{"formula": "gas-phase dissociation MoHF5⁺ (rearranged) → MoHF4⁺ (rearranged) + F", "xc": "ωB97M-V//ωB97X-D3(BJ)", "remark": "not checked against measurements; spin-contaminated; lacks the spin-orbit correction", "fragmentation energy at 0 K [eV]": 4.64}
{"formula": "(Y, Al) co-substituted perovskite SrTiO₃ (3 Y on Sr sites and 3 Al on Ti sites per 8 formula units)", "case": "one quasirandom arrangement, vanishing stress tensor, sp. gr. P1, pseudocubic directions labeled so that a ≤ b ≤ c", "xc": "GGA-PBEsol", "remark": "not checked against measurements; omits the quantum motion that keeps real SrTiO3 non-polar; includes local shifts around the defects", "average polar shift of Ti in the a direction [Å]": 0.004, "mean polar displacement Δ_Ti along b [Å]": 0.032, "site-averaged Ti polar displacement δ_c [Å]": 0.029}
{"formula": "CH₂NH on Ru/Si-terminated RuSi(110) (CsCl prototype)", "xc": "rev-vdW-DF2", "remark": "this method missed its lab check", "energy of adsorption (negative = exothermic) [eV]": -1.26, "formation energy relative to CH₄(g), NH₃(g) and H₂(g) [eV]": 1.15}
{"formula": "Cd", "sg": "P6₃/mmc, hexagonal", "case": "extrinsic (extra-plane) stacking fault on (0001)", "xc": "LDA on r²SCAN geometries", "remark": "not checked against measurements", "fault energy per unit area [mJ/m²]": 116}
{"formula": "Ru2NbAl", "sg": "Fm-3m", "case": "r2SCAN structure", "xc": "GGA-PBEsol", "remark": "it has a gap, or nearly one, in some functional, so may be no metal", "ρ₀ × λ, isotropic constant electron mean free path [×10⁻¹⁶ Ω m²]": 92.5}
{"formula": "the reaction Rh(Cp)* → Rh(cyclo[CCHCHCHCH])* + H* on Rh(211)", "xc": "r²SCAN+rVV10//rev-vdW-DF2", "remark": "the same calculation in rev-vdW-DF2 missed its lab check; the slab's lower magnetic state isn't used", "activation energy from the adsorbed reactant [eV]": 1.05}
{"formula": "amorphous indium gallium zinc oxide with an atomic ratio of In:Ga:Zn = 5:1:6", "case": "O atom (bonded to 2 In and 2 Zn at 1.94 to 2.20 Å), melt-quench model no. 2, without defects", "xc": "r²SCAN with semicore states", "remark": "such values missed their lab check; a learned potential made the glass", "¹⁷O QCC (C_Q) [MHz]": -1.30}
{"formula": "an N vacancy near the interface of h-BN on monolayer MoS2", "case": "1.8 Å into the h-BN from interface 1, total charge +1, reaction: the N vacancy + H2 → 2 H on its cations", "xc": "r²SCAN+rVV10", "remark": "one path at one site in one model; may include a change elsewhere in the stack; not checked against measurements", "forward energy barrier [eV]": 0.14, "activation energy for the reverse reaction, E_a,r [eV]": 2.01, "ΔE_rxn [eV]": -1.88}